First-principles data

- 3C-silicon carbide, nitrogen interstitial defect, neutral charge state, 1 unpaired electron, defect concentration 1 × 10²⁰ cm⁻³: PBEsol (partly with r2SCAN force constants) + T-matrix and Boltzmann transport (remark: the same calculation in r2SCAN missed its lab check; leaves out scattering by the defect's spin or reorientation; from a small supercell, whose images affect the defect strongly; rough, as its distortion may be an artifact of one k-point) average defect scattering rate of 2 THz phonons from the force-constant difference alone 0.91 ns⁻¹, average defect scattering rate of 3 THz phonons from the force-constant difference alone 7.2 ns⁻¹, average defect scattering rate of 4 THz phonons from the force-constant difference alone 52 ns⁻¹, average defect scattering rate of 6 THz phonons from the force-constant difference alone 190 ns⁻¹, average defect scattering rate of 8 THz phonons from the force-constant difference alone 100 ns⁻¹, average defect scattering rate of 12 THz phonons from the force-constant difference alone 60 ns⁻¹
- C [Fd-3m], Cu on C's site, neutral, 3 unpaired electrons, 1e20 defects/cm³: HSE06 (partly with r2SCAN force constants) + T-matrix and Boltzmann transport (remark: the same calculation in r2SCAN missed its lab check; leaves out scattering by the defect's spin or reorientation; from a small supercell, whose images affect the defect strongly) average defect scattering rate of 4 THz phonons from the force-constant difference alone 0.23 ns⁻¹, average defect scattering rate of 6 THz phonons from the force-constant difference alone 1.3 ns⁻¹, average defect scattering rate of 8 THz phonons from the force-constant difference alone 5.1 ns⁻¹, average defect scattering rate of 12 THz phonons from the force-constant difference alone 150 ns⁻¹, average defect scattering rate of 16 THz phonons from the force-constant difference alone 130 ns⁻¹, average defect scattering rate of 24 THz phonons from the force-constant difference alone 97 ns⁻¹